Computed values

NiAl (nickel monoaluminide) (Pm3̄m, #221), free-standing (110) nanofilm (thickness 1.82 nm), slab of 9 atomic layers, ordered O adlayer (8.6 atoms/nm²) on the top surface, 300 K, transport along [001], projected onto atomic spheres by DFT (r2SCAN) → G_ads/G_total (ballistic, adsorbed O) 1.1 %, fraction of the ballistic conductance carried by layer 1 from the top (Al/Ni) 9.0 %, fraction of the ballistic conductance carried by layer 2 from the top (Al/Ni) 9.5 %, fraction of the ballistic conductance carried by layer 3 from the top (Al/Ni) 10.8 %, fraction of the ballistic conductance carried by layer 4 from the top (Al/Ni) 10.6 %, fraction of the ballistic conductance carried by layer 5 from the top (Al/Ni) 10.2 %